{"formula": "α-quartz SiO2(0001) with 9.7 geminal silanols per nm²", "case": "etch step (*O)2Si(OH)2 + HF(g) + H2O(g) → (*O)SiF(OH)2 + *OH + H2O(g) (HF breaking the Si-O back bond, with H2O as the proton's relay), 1.44 nm² cell", "xc": "ωB97M-V//r2SCAN+rVV10", "remark": "not checked against measurements", "total co-adsorption energy of the two molecules in the initial state, negative for binding [eV]": -0.92, "energy of the separated products relative to the separated reactants [eV]": 0.51, "reaction energy ΔE = E(separated products) − E(separated reactants), best site found [eV]": -0.23, "energy of reaction from the isolated reactants to the adsorbed products, without desorption [eV]": -0.06}
{"formula": "Si(100)-(2×1) surface with one NH2 and one H per dimer (all NH2 on the same side of the dimer row)", "case": "etch step (*Si)2(*SiH)Si(NH2) + HF(g) + H2O(g) → (*Si)2SiF(NH2) + *SiH2 + H2O(g) (HF breaking the Si-Si dimer bond, with H2O as the proton's relay), supercell cross-section 1.18 nm²", "xc": "r2SCAN+rVV10", "remark": "not checked against measurements", "energy change on co-adsorbing the two unreacted molecules (negative means bound) [eV]": -1.33, "E_rxn (non-interacting products minus non-interacting reactants) [eV]": -1.57, "ΔE_rxn from isolated reactants to adsorbed products (before desorption) [eV]": -1.98, "desorption energy of the gas-phase product [eV]": 0.42}